DFT results

crystal; symmetry; system; theory; remark; result
the aqueous cleavage of the W-O bond of WO2(OH)-OWO2OH (a cluster model of WO3) by HF2⁻ with NH4⁺; -; 3 further explicit waters, etchant at 1 mol/L, its parts already together, a path on which the metal first binds the new group; LC-ωPBE-D3(BJ)/SMD//B3LYP-D4; "this method missed its lab check; includes the metal's uptake of water; the metal may hold too few waters; forms with a further bridge, which can be much lower, were left out"; "G(reactant complex) − G(separated reactants) at 25 °C -41.2 kJ/mol; ΔG of TS1 for W-F bond formation at 25 °C with respect to the separate reactants -2.6 kJ/mol; free energy of intermediate 1 (bond not yet cleaved, new ligand other than water bound to the metal) at 25 °C with respect to the separated reactants -45.6 kJ/mol; ΔG(TS2, W–F formation + H transfer) vs. separated reactants at 25 °C -32.9 kJ/mol; free energy of intermediate 2, with the bond unbroken and a new non-aqua ligand on the metal centre, relative to the isolated reactants at 25 °C -79.0 kJ/mol; Gibbs free energy of TS3 (W-O bond cleavage) relative to the separated reactants at 25 °C -30.5 kJ/mol"
cubic In2O3; -; F_O; DD-RSH-CAM; -; "distance between F and its nearest neighbor In in the +1 charge state 2.23 Å; F off-site displacement, q = +1 0.10 Å"
HfCp2Me2 adsorbed on amorphous Si3N4 with 4.3 NH2 and 4.3 NH per nm²; -; molecularly adsorbed at 0.86 per nm²; r²SCAN+rVV10; "one small patch, and a learned potential made the glass; the surface is metastable, as it has a lower form"; "surface deformation energy 0.04 eV; ΔE_def of the adsorbate 0.02 eV; adsorbate-slab interaction energy, excluding deformation energies -0.90 eV; non-local dispersion part of the adsorption energy -0.58 eV"
zinc-blende SiGe; F-43m; Mn on Si's site, an ordered alloy, net spin 4 μB at charge -1 and 5 μB at charge -2; HISS; such barriers missed their lab check, and real ones can be far lower; "ΔE_b for electron capture, q = -1 (classical, from potential energy curves along the configuration coordinate) 0.33 eV; Marcus barrier for electron capture in charge state -1 0.37 eV; nonradiative hole capture barrier in the Marcus approximation, charge state -2 before capture 0.93 eV"
Hg; R-3m; relaxed using the r2SCAN functional; r²SCAN+SOC + Boltzmann transport with a constant relaxation time; "the same calculation in r2SCAN missed its lab check on Hall coefficients for a constant mean free path; the lattice has imaginary phonons at 295 K in one or more functionals"; "initial slope dρ_H/dB of the ordinary Hall resistivity for B ∥ a at 295 K (negative if electron-like) -0.797 ×10⁻¹⁰ m³/C; 295 K low-field ordinary Hall coefficient (B along c, electrons negative, holes positive) -0.632 ×10⁻¹⁰ m³/C; orientationally averaged weak-field ordinary Hall coefficient at 295 K -0.742 ×10⁻¹⁰ m³/C"
hexagonal GaN; -; v_Ga–B_Ga, charge -3, C1 symmetry, local vibrational mode: the highest of 6 found about its light atoms, mainly a stretch of N-B; RPBE at r²SCAN's lattice; "the defect has a further local mode, which wasn't calculated; further local modes may be missing"; harmonic vibrational wavenumber 934 cm⁻¹
the reaction RuO3* → RuO2* + O* on Ru(0001) precovered with 3.9 C per nm²; -; 1.02 nm² cell; optB88-vdW//rev-vdW-DF2; "the same calculation in rev-vdW-DF2 missed its lab check on clean surfaces' barriers; the search may have missed a lower arrangement of the layer; any barrier to entering the layer is left out"; transition-state energy relative to the gas-phase reactant -3.75 eV
amorphous In-Zn-O with In:Zn = 1:3; -; "O atom (bonded to 2 In and 2 Zn; 3.74 Å from the defect) at interstitial H (charge +1; as a hydroxyl; nearest metals Zn at 2.1 Å, Zn at 2.4 Å, In at 2.6 Å, In at 2.7 Å and Zn at 2.7 Å)"; HSE06 on r²SCAN geometries; "such values missed their lab check; a learned potential made the glass; includes a lasting rearrangement of the glass"; C_Q (e²qQ/h) of ¹⁷O 3.64 MHz